formula  method  result
Pnma SrSnO3(010) on Pnma SrHfO3(010)  r2SCAN+rVV10 with HSE06 band edges  valence band step from SrHfO3 to SrSnO3 -0.05 eV; conduction band step from SrHfO3 to SrSnO3 -2.22 eV
rhombohedral MoS2 (0001)/AgI (111)B heterointerface  r2SCAN+rVV10 with HSE06 band edges  valence band step from AgI to MoS2 0.05 eV; conduction band step from AgI to MoS2 -0.81 eV
t-HfO2 (100)/Y2O3 (110) heterointerface  r2SCAN+rVV10 with HSE06 band edges  valence band step from Y2O3 to HfO2 0.41 eV; conduction band step from Y2O3 to HfO2 1.04 eV
F-43m BN(110) on P-3m1 SrZn2As2(0001)  r2SCAN+rVV10 with HSE06 band edges  valence band step from SrZn2As2 to BN -3.18 eV; conduction band step from SrZn2As2 to BN 1.53 eV
RuAl2 (101)/TiO2 (101) [I4_1/amd] heterointerface  r2SCAN+rVV10 with HSE06 band edges  valence band step from TiO2 to RuAl2 3.42 eV; conduction band step from TiO2 to RuAl2 0.42 eV
ZnO (0001)A/InGaO3 (0001) heterointerface  r2SCAN+rVV10 with HSE06 band edges  valence band step from InGaO3 to ZnO 0.67 eV; conduction band step from InGaO3 to ZnO -0.10 eV
P-62m SrP(10-10) on F-43m CdS(110)  r2SCAN+rVV10 with HSE06 band edges  valence band step from CdS to SrP 2.00 eV; conduction band step from CdS to SrP 1.02 eV
Pnma Sb2S3(100) on F-43m GaP(110)  r2SCAN+rVV10 with HSE06 band edges  valence band step from GaP to Sb2S3 -0.64 eV; conduction band step from GaP to Sb2S3 -1.07 eV